Calculated properties

Q: What does HSE give for a SSeZn₂(112̄0) slab (R3m) (5.9-Å-thick slab)?
A: The electron affinity (EA) is 3.31 eV.